Computed values

[PBEsol] ZrTiO4 (P2/c), neutral Ti vacancy, 36-atom cell (remark: doubtful): net μ_spin per cell = 4 μB
[LDA] KCd4P3 (R-3m), Ag substituting for Cd (3-fold site), under -3% of biaxial strain in the (0001) plane, 25% Ag (remark: doubtful): net μ_spin per cell = 0.000 μB, largest single-site spin moment (m_max) = 0.000 μB
[r2SCAN+rVV10] Pb₂SnI₆ (P3̄m1, trigonal), Te_I (site 1 of 3), sublattice concentration 1/24: net μ_spin per cell = 1 μB, largest single-site spin moment (m_max) = 0.299 μB
[r2SCAN+rVV10] HfSnS₄ (P3̄m1, trigonal), Fe_Hf, sublattice concentration 1/4: net μ_spin per cell = 2 μB, largest single-site spin moment (m_max) = 2.163 μB
[PBE] MgHfN2 (I-42d), Al substituting for Hf, 1 in 8: net μ_spin per cell = 0.998 μB, largest single-site spin moment (m_max) = 0.118 μB
[MS2] rock-salt LiCl (Fm3̄m, cubic), Hᵢ⁰, cell size N_atoms = 32: net μ_spin per cell = 1 μB, largest single-site spin moment (m_max) = 0.231 μB
[PBEsol] Y2Te2Se, As substituting for Te in a sheet, 1 in 14 (remark: doubtful: the moment doesn't fit the electron count, so bands are partly filled on this k-mesh): net μ_spin per cell = 0.512 μB, largest single-site spin moment (m_max) = 0.079 μB
[PW91] Ga3AlO6 (R3), neutral Ga vacancy (site 3 of 3), 40-atom cell: net μ_spin per cell = 3 μB, largest single-site spin moment (m_max) = 0.282 μB
[revPBE] RbCOF₃ (P2₁/c, monoclinic), N_O, sublattice concentration 1/4: net μ_spin per cell = 1 μB, largest single-site spin moment (m_max) = 0.849 μB
[AM05] Al₂O₃ (R3m, rhombohedral), Alᵢ⁰, cell size N_atoms = 35: net μ_spin per cell = 1 μB, largest single-site spin moment (m_max) = 0.157 μB
[PW91] Ge15Si (P3m1), neutral Ge vacancy (site 10 of 15), 48-atom cell (remark: doubtful): net μ_spin per cell = 0.383 μB, largest single-site spin moment (m_max) = 0.061 μB
[LDA] GaAlAs₂ (P1, triclinic), V_Al⁰ (site 2 of 3), cell size N_atoms = 24 (remark: doubtful): net μ_spin per cell = 0.000 μB, largest single-site spin moment (m_max) = 0.000 μB
[PBEsol] In₅AlN₆ (P3m1, trigonal), V_In⁰ (site 3 of 5), cell size N_atoms = 36: net μ_spin per cell = 2.963 μB, largest single-site spin moment (m_max) = 0.477 μB
[LAK] perovskite BaSnO₃, Fe_Sn, with 25% iron: net μ_spin per cell = 4 μB, largest single-site spin moment (m_max) = 3.657 μB
[r2SCAN] Al₃PAs₂ (I4̄m2, tetragonal), V_P⁰, cell size N_atoms = 30: net μ_spin per cell = 0.999 μB, largest single-site spin moment (m_max) = 0.047 μB
[PBE] Li₄Cl₃Br (Cmmm, orthorhombic), Se_Br, sublattice concentration 1/4 (remark: doubtful): net μ_spin per cell = 0.333 μB, largest single-site spin moment (m_max) = 0.105 μB
[vdW-DF-cx] SnSiO₄ (Cmmm, orthorhombic), In_Si, sublattice concentration 1/4 (remark: doubtful): net μ_spin per cell = 0.068 μB, largest single-site spin moment (m_max) = 0.009 μB
[r2SCAN] Mg4S3Te (Pm), Sb substituting for Te (site 2 of 2), 1 in 4 (remark: doubtful): net μ_spin per cell = 0.333 μB, largest single-site spin moment (m_max) = 0.097 μB
[vdW-DF-cx] HfZrSnSe6 (P3m1), Bi substituting for Se (site 6 of 6), 1 in 24 (remark: doubtful: the moment doesn't fit the electron count, so bands are partly filled on this k-mesh): net μ_spin per cell = 0.776 μB, largest single-site spin moment (m_max) = 0.164 μB
[PBE] fluorite CaF₂, V_F⁰, cell size N_atoms = 24: net μ_spin per cell = 1 μB, largest single-site spin moment (m_max) = 0.043 μB
[PBE] K₂NaGaP₂ (C2/c, monoclinic), V_Na⁰, cell size N_atoms = 24 (remark: doubtful): net μ_spin per cell = 1 μB
[PBE] Li₄NF (I4₁/a, tetragonal), O_N, sublattice concentration 1/8 (remark: doubtful): net μ_spin per cell = 0.246 μB, largest single-site spin moment (m_max) = 0.002 μB
[r2SCAN] Mg₃Zn₂O₅ (I4/mmm, tetragonal), In_Zn, with 25% indium (remark: doubtful): net μ_spin per cell = 0.280 μB, largest single-site spin moment (m_max) = 0.039 μB
[PBE] Al₂PAs (P3m1, trigonal), V_Al⁰ (next to 3 As and 1 P), cell size N_atoms = 36: net μ_spin per cell = 1.074 μB, largest single-site spin moment (m_max) = 0.165 μB
[BLYP+D3] In3GaTe2Se2 (P3m1), neutral In-on-Te antisite (next to 3 In), 32-atom cell (remark: doubtful): net μ_spin per cell = 0.245 μB, largest single-site spin moment (m_max) = 0.031 μB
[PBE] Sc3InN4 (I4/mmm), neutral In vacancy, 32-atom cell (remark: doubtful): net μ_spin per cell = 0.321 μB, largest single-site spin moment (m_max) = 0.051 μB
[PBEsol] Sr2TiSnO6 (I4/m), neutral Sr vacancy, 30-atom cell (remark: doubtful: the moment doesn't fit the electron count, so bands are partly filled on this k-mesh): net μ_spin per cell = 0.749 μB, largest single-site spin moment (m_max) = 0.060 μB
[PBEsol] Ba₃In₂O₆ (I4/mmm, tetragonal), F_O (next to 1 In), with 16.7% fluorine (remark: doubtful): net μ_spin per cell = 0.445 μB, largest single-site spin moment (m_max) = 0.077 μB
[TPSS] SnGeSi2O8 (Immm), Ta substituting for Sn, 1 in 4: net μ_spin per cell = 0.926 μB, largest single-site spin moment (m_max) = 0.585 μB
[r2SCAN] Li5NCl2 (R-3m), O substituting for N, 1 in 4 (remark: doubtful): net μ_spin per cell = 0.481 μB, largest single-site spin moment (m_max) = 0.011 μB
[r2SCAN+D3(BJ)-ATM] BaSrHf₂O₆ (Cmmm, orthorhombic), Srᵢ⁰, cell size N_atoms = 30 (remark: doubtful): net μ_spin per cell = 0.222 μB, largest single-site spin moment (m_max) = 0.035 μB
[r2SCAN] Sn₃Ge₂ (Cm, monoclinic), V_Sn⁰ (site 2 of 6), cell size N_atoms = 30 (remark: doubtful): net μ_spin per cell = 0.227 μB, largest single-site spin moment (m_max) = 0.036 μB